Formula; Symmetry; Case; Method; Remark; Result
As1 Cu2; No. 225; keeping the Rh2As lattice; MS1; -; "near-Fermi-level density of states (DOS, window half-width ≈ 0.2 eV) 0.380 states/eV per atom; average vF 8.250 10⁵ m/s"
In2Ga2Se3S; Pm; -; r2SCAN+SOC; -; "hole conductivity effective mass (directional harmonic mean) 0.645 m_e; E_mix (ref. InGaS2 and InGaSe2, both P21/m) -0.485 meV per atom"
Hf3Ni2Ga; P4/mmm; -; HSE; -; formation enthalpy -0.36 eV per atom
B1 Ca2 Ir1; No. 160; -; HISS+SOC; -; theoretical band gap 0.00 eV
Hf1 O6 Sr2 Zr1; No. 87; -; r²SCAN; -; "calculated density 6.510 g/cm^3; ⟨dNN⟩ 2.185 Å; a-axis lattice constant 5.757 Å; length of lattice vector c 8.326 Å; mean interatomic distance between hafnium and its 6 nearest neighbouring atoms 2.077 Å; mean interatomic distance between zirconium and its 6 nearest neighbouring atoms 2.092 Å"
Ca3 Cl3 S1 Se2 Tl3; No. 8; -; rVV10; doubtful; electron band mass 1.23 m_e
Ga1 H1 Li1; No. 166; -; HSE; -; theoretical minimum direct band gap 1.084 eV
As1 Hg1 Sb1 Sn1; No. 160; -; GGA-PBEsol; -; lowest zone-center optical phonon frequency (negative if imaginary) 31.15 cm⁻¹
Ag1 Co2 Sn4; No. 166; -; r²SCAN; -; average volume per atom 19.5 Å³/atom
F8 Mg1 Zn3; No. 71; -; DFT-LDA; -; formation enthalpy -2.76 eV per atom
Ga1 Mg1 Ni2; No. 123; -; vdW-DF-cx; -; formation enthalpy -0.28 eV per atom
Br2 Cl4 K2 S1; No. 87; -; r²SCAN; -; ε(0) 9.1